GGA-PBEsol predicts that an atomically thin sheet of Na₂ReI₄Br₂ (remark: doubtful: the cell and its end members may not have kept one structure) has an E_mix (reference: Na₂ReI₆ and Na₂ReBr₆ sheets of the same type) of 1.792 meV per atom.

MACE-MPA-0 (machine-learned potential) predicts that a sheet of Na2ReIBr5 (remark: doubtful: the cell and its end members may not have kept one structure) has an E_mix (reference: Na₂ReI₆ and Na₂ReBr₆ sheets of the same type) of 0.823 meV per atom.